r2SCAN+rVV10 predicts that rhombohedral KAcTe$_{2}$ (space group R$\bar{3}$m) has a hole mass (in the ab plane) of 0.83 m_e and a hole mass (along c) of 2.0 m_e.
r2SCAN+rVV10 gives Ba2AgAlS4 (space group P21/c) a hole mass (along b) of 0.50 m_e, a hole mass (at 5° from c) of 2.2 m_e and a hole mass (at 5° from the normal to the bc plane) of 11 m_e.